crystal; case; method; remark; Cu 2p3/2 binding energy (referenced to the Fermi level, calibrated to one measured line) [eV]; Cu 2p3/2 CLS relative to the substrate component [eV]
bare Cu(111) surface; "surface Cu atom (bonded to 9 Cu, and to W of the adsorbate; 0.3 Å below the adsorbate-free surface's top heavy atom) beside the adsorbed product of the step WCl5 → WCl4* + Cl*, adsorbed at a surface density of 1.14 × 10¹⁴ per cm²"; RPBE ΔSCF on r2SCAN+rVV10 geometries; "its lab check passed, but had no case like this; may be in another magnetic state; the product may have lower forms"; 933.04; 0.23